Calculated properties

We ran DFT-r2SCAN on Cu (copper) (space group Fm-3m, No. 225) (stretched along [100] with all other stress components relaxed to a constant 8 GPa hydrostatic pressure, stress and strain in excess of their hydrostatic values) (remark: past the first instability in r2SCAN) and found that its bond length d of the most stretched Cu–Cu pair at a tensile strain of 40% is 2.960 angstrom, its bond length d of the most stretched Cu–Cu pair at a tensile strain of 42.5% is 2.995 angstrom, its bond length d of the most stretched Cu–Cu pair at a tensile strain of 45% is 3.031 angstrom and its bond length d of the most stretched Cu–Cu pair at a tensile strain of 47.5% is 3.067 angstrom.